## H2O adsorbed on bare α-quartz SiO2(0001), closed by siloxane bridges, coverage 0.70 per nm², intact
r2SCAN+rVV10 results
deformation energy of the substrate: 0.01 eV
deformation energy of the adsorbate: 0.00 eV
interaction energy (E_int) of the distorted fragments, adsorbate and surface: -0.21 eV
ΔEc,nl on adsorption (nonlocal dispersion term): -0.07 eV
zero-point vibrational energy difference upon adsorption: 0.04 eV
top harmonic vibrational wavenumber of the adsorbate: 3894 cm⁻¹

## the aqueous half-reaction [VO(OH)(H2O)4]²⁺ + e⁻ ⇌ [VO(OH)(H2O)4]⁺
ωB97M-V/SMD//B3LYP-D4 with 12 explicit outer waters results
remark: the method's mean absolute error on like measurements is 0.19 V
standard half-cell reduction potential versus SHE: 1.33 V

## CH3CH(a) → CH2CH(a) + H(a) on CoSi2(110)-Co/Si
optB88-vdW//rev-vdW-DF2 results
remark: the same calculation in rev-vdW-DF2 missed its lab check
Ea from the adsorbed reactant: 0.60 eV

## gaseous Pd(allyl)(NH2), name: (allyl)(amido)palladium
CCSD(T)//ωB97X-D3(BJ) results
remark: not checked against measurements
vertical ionization energy: 7.99 eV
adiabatic ionisation potential (AIP): 7.53 eV
vertical electron affinity: 0.11 eV
adiabatic electron affinity (EA_a): 0.60 eV
vertical detachment energy of the anion: 1.01 eV

## amorphous-phase In2O3, O atom (bonded to 4 In at 2.13 to 2.28 Å), defect-free, melt-quenched sample 2
HSE06 on r2SCAN geometries results
remark: such values missed their lab check; a learned potential made the glass
¹⁷O QCC (C_Q): -1.49 MHz

## clean Mo(110) surface, surface Mo atom (bonded to 10 Mo, and to 2 Cl and Mo of the adsorbate; 0.1 Å above the adsorbate-free surface's top heavy atom) beside the adsorbed product of the step MoOCl4 → MoOCl3* + Cl*, coverage 0.89 × 10¹⁴ cm⁻²
r2SCAN on r2SCAN+rVV10 geometries results
remark: the product may have lower forms
Bader effective charge of molybdenum in the ground state: 0.17 e
q_Bader(Mo) with the core hole (hole charge included): -0.26 e

## the aqueous cleavage of the Ge-Ge bond of Ge(GeH3)(SiH3)(OH)-GeH3 (a cluster model of SiGe) by OH⁻, 3 further explicit waters, etchant at 1 mol/L, associative path
B3LYP-D4/C-PCM results
remark: this method missed its lab check; ωB97M-V's barriers for Ge and SiGe are far above those from measured etch rates
Gibbs energy change at 25 °C on going from the structure at the foot of the ωB97M-V barrier to the one at its top: 88.8 kJ mol⁻¹

## MgO (Fm-3m), interstitial Cl
DFT-HSE06 results
remark: a lower state may be missing; the guest may have taken a host atom's site; the host's gap may be too narrow; this method missed its lab check
(-/+) charge transition level above the VBM: 4.53 eV
(-/+) charge transition level below the CBM: 2.01 eV